Calculated properties

- amorphous In-Ga-Zn-O (In:Ga:Zn = 5:1:6), O atom (bonded to 4 Zn at 1.96 to 2.04 Å), quenched sample no. 6, free of defects: HSE06 on r²SCAN geometries (remark: such values missed their lab check; a learned potential made the glass) electric quadrupole coupling constant C_Q of the O-17 nucleus -2.56 MHz
- HfO2(-111) (monoclinic, hydroxylated, 2.3 terminal OH nm⁻² + 2.3 bridging OH nm⁻²), O atom (bonded to C, and to Hf of the surface; O-C 1.27 Å, O-surface Hf 2.26 Å) of intact adsorbed Co(CO)3(NO), adsorption density 0.76 nm⁻²: r²SCAN ΔSCF on r²SCAN+rVV10 geometries (remark: not checked against measurements; a bond of the surface opens) O 1s XPS chemical shift referenced to the O atom bonded to C in the free Co(CO)3(NO) molecule -3.50 eV, initial-state term of ΔE_B(O 1s) relative to O attached to C in Co(CO)3(NO) gas -2.00 eV, core-hole screening part of the O 1s CLS relative to O bonded to C in an isolated Co(CO)3(NO) molecule -1.50 eV
- 2H-MoS2 (P63/mmc) with C on 2.08% of the S sites (7.7×10²⁰ cm⁻³), bulk layered crystal, periodic array of neutral dopants, at the undoped r2SCAN+rVV10 lattice, no spin-orbit coupling: HSE06 on r²SCAN+rVV10 geometries (remark: not checked against measurements) calculated average position of the impurity-derived gap band with respect to the valence band top 1.02 eV, calculated lower edge of the in-gap impurity band relative to the VBM 1.00 eV, calculated highest energy of the in-gap dopant band relative to the VB edge 1.07 eV, fractional occupation of the impurity band in the band gap 0.0 %, percentage carbon character of the dopant-induced band in the gap 20 %, in-gap IB weight on the NN atoms of C 12 %
- H transfer to the surface (SiH3CH3* → SiH2CH3* + H*) on the Si-terminated (112) slab of tetragonal WSi2 with a preadsorbed F layer of 16.9 atoms nm⁻², surface cell area 1.24 nm²: RPBE//rev-vdW-DF2 (remark: the surface itself rearranges; the layer rearranges into a lower form than its reference; the layer has a lower arrangement that the search missed; counts from the reactant's rearranged layer; the top may be too high, as its layer is in a higher form than the reactant's; may include a further rebuilding of the surface; the reactant is unbound in this method, so this means little) E_a from the adsorbed reactant 2.37 eV
- wurtzite ZnO co-doped with Li (16.7% of cation sites) and In (16.7% of cation sites), stress-free, single Zn32Li8In8O48 special quasirandom structure, lowest-barrier path found without constraints for polarization reversal in 48 formula units: r²SCAN+rVV10 (remark: not checked against measurements) ferroelectric switching barrier 35.2 meV per formula unit
- clean Si(001)-2×1, with its top two layers of Ge, band of the As-H stretch of AsH2 bonded to Ge (2 modes per cell) at the reacting site after the step AsH3(g) → AsH2* + H* (at the two atoms of one dimer (bare Ge and bare Ge)), 2.4 nm² cell: r²SCAN+rVV10 (remark: the product may have lower forms) lowest harmonic frequency in the band 2118 cm^-1, highest harmonic normal-mode frequency within the band 2146 cm^-1
- isolated slab with 6 metal-atom layers built from bulk P42/nmc ZrO2 in the (101) orientation, Miller indices on a 3.6 × 3.6 × 5.2 Å lattice, bare, 1 Y dopant(s) on Zr sites + 1 H interstitial(s) per 45 Å², dopants in the first cation plane: r²SCAN+rVV10 (remark: not checked against measurements) dopant-induced mean bond-vector change of cation layer 1 (layers counted from the face near the dopants) 0.22 Å, dopant-induced mean bond-vector change of cation layer 2 (layers counted from the face near the dopants) 0.09 Å, dopant-induced mean bond-vector change of cation layer 3 (layers counted from the face near the dopants) 0.03 Å, dopant-induced mean bond-vector change of cation layer 4 (layers counted from the face near the dopants) 0.01 Å, dopant-induced mean bond-vector change of cation layer 5 (layers counted from the face near the dopants) 0.01 Å, dopant-induced mean bond-vector change of cation layer 6 (layers counted from the face near the dopants) 0.01 Å
- Ge(111) with a monolayer of H (one on each outermost Ge atom), etch step (*Ge)SiHCl2 + H2O(g) → *GeH + SiHCl2(OH)(g) (H2O breaking the last Si-Ge back bond), 1.25 nm² surface cell: RPBE//r²SCAN+rVV10 (remark: not checked against measurements) reactant adsorption energy (negative if bound) 0.05 eV, energy of the separated products relative to the separated reactants -0.87 eV, energy of the adsorbed products relative to the separated reactants -0.64 eV, desorption energy of the gas-phase product -0.23 eV
- anatase TiO2 co-doped with 1 Al and 1 V on Ti sites per 16 formula units, lowest-energy configuration found, zero stress, space group Pm: r²SCAN+rVV10 (remark: not checked against measurements) average distance from Ti to its bonded neighbors 1.941 Å, minimum first-shell bond length R_min of Ti 1.831 Å, effective coordination number of Ti 5.9, maximum displacement of titanium atoms from their ideal sites 0.14 Å, average distance from Al to its bonded neighbors 1.909 Å, minimum first-shell bond length R_min of Al 1.878 Å
- N(CH3)2(ads) → CH3N(ads) + CH3(ads) on Al-terminated ZrAl3-type ZrAl3(110): harmonic transition-state theory on RPBE//rev-vdW-DF2 200 °C forward rate constant, log10(k/s⁻¹) -7.4, 300 °C forward rate constant, log10(k/s⁻¹) -3.6, 400 °C forward rate constant, log10(k/s⁻¹) -0.9, log10 of the reverse rate coefficient in s⁻¹ per surface site at 300 °C, for unit coverages of the reacting species -6.5
- amorphous In-Ga-Zn-O (In:Ga:Zn = 3:2:1), Ga atom (bonded to 4 O; 3.96 Å from the defect) at interstitial H (charge -1; as H on metal; nearest metals Ga at 1.6 Å, In at 2.3 Å, Zn at 2.7 Å, In at 2.8 Å and In at 3.3 Å): LAK on r²SCAN geometries (remark: such values missed their lab check; a learned potential made the glass; usually not the lowest form at this charge) ⁷¹Ga quadrupole coupling constant (C_Q) -13.8 MHz
- B on the Si site at the tetragonal MoSi2(110)/Ru(0001) coincidence interface, 1 solute per 1.24 nm², 7:19 surface unit cell match, twist angle 4.2°, Ru strain 1.6% and 1.3%: GGA-PBEsol (remark: not checked against measurements; an idealized interface, with no sites tried inside the Ru) minimum segregation energy over all sites, relative to a substitutional site in bulk MoSi2 (negative if bound) -0.60 eV
- Os [P6_3/mmc], Au on Os's site at the I2 stacking fault on (0001): RPBE on r²SCAN geometries (remark: not checked against measurements; the reference site may not be converged) E_seg at the site nearest the fault plane, negative for binding -0.753 eV
- aqueous oxidation of the Si-Ge bond of SiH2-Ge on an edge of a ten-atom cage cut from silicon and capped with H, as on a (100) face, with Si elsewhere (a cluster model of SiGe) by H2O2, stepwise oxidation mechanism, 3 additional explicit waters, etchant concentration 1 mol/L: r²SCAN-D4/SMD//B3LYP-D4 (remark: this method missed its lab check) G(reactant complex) − G(separated reactants) at 25 °C 27.5 kJ mol⁻¹, free energy of the adduct intermediate relative to the isolated reactants at 25 °C 83.8 kJ mol⁻¹, free energy of the second TS referenced to infinitely separated reactants (Ge–O forms, Si–Ge breaks, O–O breaks, 2 H transfers) at 25 °C 84.0 kJ mol⁻¹, Gibbs energy ΔG of the post-reactive complex relative to the reactants at infinite separation (25 °C) -368.6 kJ mol⁻¹
- AlN [F-43m], (100) surface, 19.7 Å slab, relaxed in the 1×1 cell, cut between atomic planes 1.09 Å apart, with N outermost on one side and Al on the other, on the side cut with N outermost, for the Al atom 0.93 Å below the outermost atom: r²SCAN (remark: may depend on the slab's thickness) outward displacement from the ideal bulk position 0.02 Å, in-plane shift Δr_∥ from the bulk lattice site 0.00 Å, partial charge from Bader analysis 2.40 e, shortest aluminum-nitrogen distance 1.814 Å, site-resolved magnetic moment 0.01 Bohr magnetons
- bulk SiGe (F-43m) in which Be substitutes for 6.25% of the Si (N_Be = 1.5×10²¹ cm⁻³), ordered alloy, periodic dopants in charge state q = 0, undoped lattice parameters from r2SCAN, w/o SOC: LAK on r²SCAN geometries (remark: not checked against measurements) root-mean-square matrix element for hole scattering by dopants, multiplied by the cell volume, at wavevector transfer 0.80 Å⁻¹ and 0.36 eV from the band edge 120 eV Å³